Computed values

With HSE06, we obtain for Rb3BAs2 (C2/c) a calculated band gap of 2.12 eV.
Calculations on ZrNi2P2 (I4/mmm) with PBEsol yield a net moment of 0.00 μB per atom.
Calculations on cubic CaYPd₂ (Fm3̄m, #225) with r2SCAN yield a width of the hyperbolic range of photon energy of 0.00 eV, a chroma C* of 18, a lightness L* of 79, a redness a* of 4, a yellowness b* of 18 and a least plasma energy over polarisations of 5.79 eV.
Calculations on tetragonal TlBa₂Ta₃O₁₀ (P4/mmm, #123) with r2SCAN yield a holes' distance to the next band at their edge of 0.00 eV, an electrons' least distance to the next band, among the states near their edge of 0.65 eV and a holes' least distance to the next band, among the states near their edge of 0.00 eV.
Calculations on rhombohedral Pm₂GeBr₂ (R3̄m, #166) with r2SCAN (remark: 4f levels left out) yield a peak power factor with electrons at 600 K for 10 fs along the best axis of 72.7 μW/(cm K²), a conductivity mass with 10²⁰ electrons per cm³ at 600 K of 0.36 mₑ, a complexity factor with 10²⁰ electrons per cm³ at 600 K of 7.8, a complexity factor with 10²⁰ holes per cm³ at 600 K of 1.9 and a ratio of the best axis's power factor to that of a mix of grains, with electrons of 1.50.
Calculations on orthorhombic KCa₄(BO₃)₃ (Ama2, #40) with PBEsol yield a net moment of 0.00 μB per atom.
Calculations on tetragonal KNaTm₂Pb₄ (P4/mmm, #123) with r2SCAN (remark: 4f moments left out) yield a net moment of 0.04 μB per atom.
With r2SCAN, we obtain for orthorhombic KSmHf₂O₆ (Pmc2₁, #26) (NSP calculation) an energy of formation of -3.54 eV per atom.